According to r2SCAN with spin–orbit coupling + Boltzmann transport with a constant relaxation time, ReY3B7 [Cmcm, #63] (structure optimized with r2SCAN, axes chosen so that b > c > a) (remark: the same calculation in r2SCAN missed its lab check on Hall coefficients for a constant mean free path; the mean Hall coefficient's sign depends on the scattering that is assumed) has an ordinary RH (B ∥ a, B → 0, 295 K) of -12.0 ×10⁻¹⁰ m³/C, a weak-field ordinary Hall coefficient at 295 K with the magnetic field along the b axis of -6.16 ×10⁻¹⁰ m³/C, a RH (ordinary, B → 0, B ∥ c, T = 295 K, negative if electron-like) of 6.87 ×10⁻¹⁰ m³/C and an ordinary Hall effect (OHE) coefficient averaged over orientations at 295 K (weak field, negative for electrons) of -3.75 ×10⁻¹⁰ m³/C.

At the TASK level, a Si dangling bond (backed by two Ge and one O) with added O near the interface of HfO2/SiO2 on Si0.75Ge0.25(001) strained to Si (0.4 Å into the Si0.75Ge0.25 from interface 4, the lower (001) face of Si0.75Ge0.25 against SiO2) (remark: one site in one model; one charge is only metastable; a lower structure may be missing; the passivant also bonds to other atoms; includes a wider rearrangement of the stack; the same calculation in HSE06 missed its lab check) shows an ε(0/-1) − E_VBM, Si0.75Ge0.25 of -0.28 eV.

At the r2SCAN meta-GGA level, an In atom (bonded to 6 O; 3.85 Å from the defect) at interstitial H (charge -1; as a hydroxyl; nearest metals In at 2.6 Å, In at 2.6 Å, In at 3.2 Å, Ga at 3.2 Å and In at 3.3 Å) in amorphous indium gallium oxide with an atomic In:Ga ratio of 3:1 (remark: not checked against measurements; a learned potential made the glass; it may ionize in a larger cell; metals trap two of the electrons, and in HSE06 such forms are almost never as stable as charge +1; without the cell's charged background, about 0.2 eV higher per unit of positive charge; with the core hole its sign may differ) shows an initial-state In 1s core-level binding energy shift relative to the In average in the defect-free film of -0.30 eV and a ΔEB(In 1s, initial state) with respect to the same site in the defect-free cell of 0.04 eV.

At the DD-r2SCAN level, a Pt-for-Al substitution (PtAl) in wurtzite AlN [P63mc, #186] (most stable configuration of each charge state) (remark: not checked against measurements) shows a relaxation volume of the defect with charge -1, electron chemical potential at the VBM of 9.0 Å3, an Ω_rel for q = -1 with EF at the conduction-band minimum of 2.0 Å3, a biaxial strain coefficient of the formation energy ((001) plane, tensile strain positive) in charge state -1, Fermi energy at the valence-band maximum of -296 meV/%, a dE_f/dε for uniaxial stress ∥ [100] (ε > 0 in tension, q = -1, EF = E_VBM, min. over orientations) of -122 meV/% and a max. dE_f/dε over orientations (uniaxial stress ∥ [100], tensile ε > 0, q = -1, EF = E_VBM) of -72 meV/%.